First-principles data

Within r²SCAN, CsEuS$_{2}$ (11$\bar{2}$0) (space group R$\bar{3}$m) (8.3 Å thick film) is found to have an ionisation energy of 4.41 eV.

Within r²SCAN+D3(BJ), a sheet of Sn4PtS8Se2 (space group Cm) (2 layers) (remark: doubtful: the reference from which the result counts may be unsound) is found to have an ionisation energy of 6.43 eV.

A film with its surfaces parallel to the (101) planes of EuAgSeF (thickness ≈ 11 Å, Te substituted for the outermost Se) was studied in HSE06, where its ionisation energy equals 4.39 eV.

A film with its surfaces parallel to the (11$\bar{2}$0) planes of BaCdOS (roughly 8 angstroms thick, using the ordered phase's crystallographic axes, outermost barium atoms replaced by calcium) was studied in HSE06, where its ionisation energy equals 6.08 eV.